At the HSE06 level, the MgCu₂(101̄0) surface (space group P6₃/mmc, hexagonal) (t_film = 12.8 Å) (remark: doubtful: it includes the strain energy of another functional's geometry) shows a surface energy σ of 1.17 J/m².

At the optPBE-vdW level, La₂Rh (space group R3̄m, rhombohedral) shows a density of states N(E) averaged over approximately EF ± 0.2 eV of 1.117 states/eV per atom and a Fermi velocity averaged over the Fermi surface of 3.272 10⁵ m/s.

According to PBEsol, the Sn₂BiSbTe₅(010) surface (space group Cm, monoclinic) (t_film = 12.4 Å) has an ionization potential of 4.42 eV.

At the PBEsol level, silver aluminum ditelluride (space group Pmn2₁, orthorhombic) shows a density of states N(E) averaged over approximately EF ± 0.4 eV of 0.062 states/eV per atom.

According to HSE06, In substituting for Ta in Ta2O5 (space group Pmmn) (25% In) (remark: doubtful: the moment doesn't fit the electron count, so bands are partly filled on this k-mesh) has a calculated maximum gap around the Fermi energy of 1.599 eV, a calculated E_LUMO − E_HOMO of 0.000 eV, a total magnetization of the cell of 1.875 μB and a largest atomic spin magnetic moment of 0.751 μB. Measurements on undoped Ta2O5 (phase not stated) find a band gap of 4.2 eV (300 K).

According to r2SCAN, a nickel-for-silver substitution in AISe (space group R3̄m, rhombohedral) (1 of 7 replaced) has an energy of substitution of 0.34 eV.

According to WC, a lithium-for-palladium substitution in Zr₂PdAl₃ (space group P6₃/mmc, hexagonal) (1 of 6 replaced) (remark: doubtful: it includes the strain energy of another functional's geometry) has an energy of substitution of 1.92 eV.

According to HSE06, the (001) surface of Ca2GeS4 (space group Fddd) (11.3 Å film) has a CBM depth below vacuum of 3.50 eV.

According to EAM (force field), NiCu₃Al (space group R3m, rhombohedral) has an atomic volume of 12.6 A^3/atom.

At the PBEsol level, the Li₂UTe₃(010) surface (space group C2/m, monoclinic) (t_film = 19.1 Å) shows a work function φ of 4.17 eV.

At the r2SCAN+rVV10 level, Al₂Si₂TeSe (space group P2/m, monoclinic) shows a mass density of 3.457 g/cc, an average distance from each atom to its closest neighbor of 2.447 Å, a unit cell dimension a of 6.734 Å, a lattice parameter b of 3.903 Å, a c of 11.84 Å and a β angle of the conventional unit cell of 102.1 °.

According to r2SCAN, Ga5PAs2Sb2 (space group Cm) has an atomic volume of 24.5 A^3/atom.

At the PBEsol level, the La₂RuFeSi₄(010) surface (space group Amm2, orthorhombic) (t_film = 4.2 Å) shows a surface energy σ of 1.76 J/m².

At the vdW-DF-C09 level, a tin-for-niobium substitution (site 2 of 2) in niobium(IV) selenide (space group P6₃/mmc, hexagonal) (1 of 12 replaced) shows a density of states N(E) averaged over approximately EF ± 0.4 eV of 0.602 states/eV per atom.

At the r2SCAN+rVV10 level, the Pb₂Ti₃O₈(110) surface (space group C2/m, monoclinic) (t_film = 5.3 Å) shows an ionization potential of 5.84 eV.

At the PBEsol level, HfZr₃Co₄Ni₄Zn₄ (space group P4̄3m, cubic) shows a calculated band gap of 0.00 eV.